Calculated properties

crystal; space group; system; functional; remark; result
bare Mo(110); -; N atom (bonded to 2 C and W, and to Mo of the surface) of intact adsorbed W(NtBu)2(NMe2)2, coverage 0.65 per nm²; RPBE ΔSCF on r2SCAN+rVV10 geometries; "its lab check passed, but had no case like this; partly dissociated, with a bond stretched by over 18%; at best metastable, as a reacted form is lower"; N 1s core-level binding energy (CLBE, Fermi-level reference, aligned to one measured peak) 398.19 eV
reaction Co(cyclo[C(CHCH3)CHCHCHCH])(EtCp)* → Co(EtCp)* + cyclo[C(CHCH3)CHCHCHCH]* on Co/Si-terminated CoSi2(110); -; -; rev-vdW-DF2; -; "TS Co···C distance (bond cleavage) 2.64 angstrom; transition-state imaginary-mode wavenumber with immobile slab atoms, sign dropped 161 cm⁻¹; Q_ads^TS (Bader, net) -1.23 e; zero-point vibrational energy correction to the forward reaction barrier -0.06 eV"
HCOOH* dissociating to CHOH* + O* on Ru(101̄5) at 2.4 Me-amd/nm²; -; 1.69 nm² cell, Me-amd: N,N'-dimethylacetamidinate; optB88-vdW//rev-vdW-DF2; the same calculation in rev-vdW-DF2 missed its lab check on clean surfaces' barriers; "Ea from the adsorbed reactant 0.67 eV; reverse Ea relative to isolated adsorbed products 1.30 eV"
Sn_2 on H-terminated Si(100)-(2×1), one H per dimer atom; -; adsorbed without reacting with the surface; PBEsol; "the same calculation in r2SCAN+rVV10 missed its lab check; rests on an intact structure that is metastable against reacting with the surface; the flat form isn't level"; heaped or upright form energy, taken relative to the flat-lying form 0.87 eV
gaseous SnCl3(NC4H8); -; name: trichloro(pyrrolidino)tin; binary-encounter-Bethe (BEB) theory on G0W0 levels//ωB97X-D3(BJ); not checked against measurements; electron energy at the ionization cross section maximum 70 eV
amorphous In-Zn oxide (In:Zn = 1:3); -; "O atom (bonded to 1 In and 3 Zn; 2.02 Å from the defect) at an O vacancy (charge +2; the missing O was bonded to 2 In and 2 Zn; nearest metals Zn at 2.3 Å, Zn at 2.4 Å, In at 2.5 Å, In at 2.6 Å and Zn at 2.9 Å)"; LAK on r2SCAN geometries; "such values missed their lab check; a learned potential made the glass"; oxygen-17 quadrupolar coupling C_Q 1.65 MHz
β-Si₃N₄(0001) with 6.0 NH₂ and 6.0 NH groups per nm², F-substituted at 4.0 NH₂ sites per nm²; -; one impact of a neutral 25 eV Ar atom, at normal incidence, lateral offsets 1.43 Å from F (0.2 Å down from the top) and 1.64 Å from H (0.8 Å down from the top), surface at 0 K, at F_max on the projectile; r2SCAN molecular dynamics; one trajectory, not a mean; "force F exerted on the projectile 22.1 eV/Å; separation between the projectile and its nearest N neighbour 1.80 angstrom; depth of the impinging particle referenced to the topmost atom of the host (positive downwards) 0.18 angstrom; instantaneous projectile kinetic energy 6.11 eV"
β-Ga2O3 (C2/m) with Re on 4.17% of the Ga sites (1.6×10²¹ cm⁻³); -; periodic array of neutral dopants, site beside 6 O, at the undoped r2SCAN lattice, site symmetry m, no spin-orbit coupling; r2SCAN; "not checked against measurements; dopant states pin the Fermi level, so the carrier count is an estimate"; "band velocity relative to the undoped band's (corrected for the array's band folding, conduction band, at the level that 0.5 electrons per dopant would reach) 0.96; spectral weight kept by the unfolded band (conduction band, at the level that 0.5 electrons per dopant would reach) 94 %; share of the band on Re (conduction band, at the level that 0.5 electrons per dopant would reach) 3.5 %; share of the band on the replaced atom before doping (conduction band, at the level that 0.5 electrons per dopant would reach) 2.2 %"
cubic MgO; Fm3̄m, #225; F–B complex (F_O–B_Mg), charge -1, spin 1/2, about Cs symmetry, nucleus: O with 5 Mg at 1.95 to 2.06 Å, 2.56 Å from the atom with the most spin, mean of 2 alike; r2SCAN on HSE06 geometries; -; "¹⁷O quadrupole coupling constant 1.34 MHz; atomic spin population (Voronoi partitioning) 0.025 electrons"
a shorted capacitor of polar (Pca21) ZrO2 (001) between W(110) electrodes; -; 8 cation planes thick, bcc W strained to fit the film, abrupt single-domain model, polarization counted from cubic fluorite, with 1 O added for each outermost cation at its top interface, polarized away from the top interface; HSE06 band edges on the r2SCAN+rVV10 line-up; this method missed its lab check; "electron barrier Φe at the interface with negative bound polarization charge 2.34 eV; electron barrier height for polarization directed toward the interface 2.36 eV; p-type Schottky barrier with polarisation pointing away from the interface 3.21 eV; Schottky barrier for holes ΦBp (P toward the contact) 3.19 eV"
MgAl₂O₄ spinel; -; substitutional P impurity at the O site (P_O), growth conditions chosen to minimise the dopant's formation energy, chemical potentials of -0.18 eV (P) and -4.73 eV (O) referenced to the elements; r2SCAN with HSE06 band edges; not checked against measurements; "formation energy at the VBM for charge state +2 -0.78 eV; formation energy at the VBM for charge state +1 1.74 eV; formation energy at the VBM for charge state 0 5.11 eV; formation energy at the VBM for charge state -1 9.23 eV; formation energy with the Fermi level at midgap 5.11 eV"
hydroxylated α-Al2O3(1-102), with 4.1 terminal OH and 4.1 bridging OH per nm²; -; "surface Al atom (bonded to 6 O; 1.6 Å below the adsorbate-free surface's top heavy atom) beside reacted HF (split into F (on Al) and H (on O)), coverage 0.82 per nm²"; r2SCAN ΔSCF on r2SCAN+rVV10 geometries; "its lab check passed, but had no case like this; other products may be lower"; "Al 2p3/2 core-level shift with respect to the substrate line 0.24 eV; initial-state Al 2p3/2 chemical shift referenced to the substrate signal -0.03 eV; final-state (screening) contribution to the Al 2p3/2 binding energy shift from the substrate line 0.27 eV"
BN; F-43m; recoiling N atom, bonded to 4 B, 184-atom cell at 0 K, kicked about 3° off [111], 68° from pointing at a bonded neighbour, on a line that passes 0.2 Å from the B atom 4.7 Å ahead; r2SCAN molecular dynamics; -; "max. KE of any other atom (E_PKA = 11.9 eV) 0.6 eV; max. KE of any other atom (E_PKA = 14.3 eV) 0.8 eV; max. KE of any other atom (E_PKA = 17.2 eV) 0.9 eV; max. KE of any other atom (E_PKA = 20.6 eV) 1.2 eV; max. KE of any other atom (E_PKA = 24.8 eV) 1.4 eV; max. KE of any other atom (E_PKA = 29.7 eV) 3.4 eV"
hydrogen interstitial (H_i) in a-In-Si-Zn-O with In:Si:Zn = 3:1:2; -; EF at CBM, ½H₂ as reference state, 145-atom structure no. 6; r2SCAN; "a learned potential made the glass; the activation energy is too high, to judge by measurements on In-Ga-Zn oxides"; E_form,min + E_mig (long-range), charge +1 0.11 eV
cubic Al₄Sb₃As; P4̄3m, #215; substitutional Ca impurity at the Al site (Ca_Al), alloy with an ordered atomic arrangement; DD-RSH-CAM; "not converged with the cell's size; this method missed its lab check on levels"; "zero-phonon line (ZPL) for electron capture at q = 0 1.23 eV; Franck-Condon shift dFC for capture of an electron by a center of charge 0 0.26 eV; mean phonon energy ħω for electron capture at q = 0 20 meV; classical nonradiative multiphonon (NMP) barrier for electron capture in charge state 0 0.92 eV; PL peak position for radiative electron capture by the 0 charge state 0.97 eV; emission linewidth at 300 K for electron capture by the 0 charge state 0.28 eV"
non-crystalline Ga-Zn oxide of metal composition Ga:Zn = 5:1; -; "Zn atom (bonded to 5 O; to 4 O without the defect; 3.73 Å from the defect) at an O vacancy with one H 2.9 Å away (charge -1; as H on metal; the missing O was bonded to 3 Ga; the metals nearest to the vacant site are Ga at 1.5 Å, Ga at 1.6 Å, Ga at 2.1 Å, Ga at 3.1 Å and Ga at 3.5 Å)"; r2SCAN; "not checked against measurements; a learned potential made the glass; metals trap two of the electrons; without the cell's charged background, about 0.2 eV higher per unit of positive charge; with the core hole its sign may differ"; "Zn 1s XPS binding energy shift (initial-state approximation) referenced to the mean of all Zn sites in the defect-free film -0.26 eV; initial-state contribution to the Zn 1s binding energy shift, referenced to the same atom with no defect present -0.16 eV"